According to HSE06+D3(BJ), interstitial H near the interface of amorphous Al2O3 on SnO(001) (4.9 Å into the amorphous Al2O3 from interface 2, bonded to 1 O at charge +1, bonded to 2 Al at charge -1) (remark: one site in one model; shallow levels aren't counted) has a q (E_VBM ≤ E_F ≤ E_CBM, SnO) of 1 e.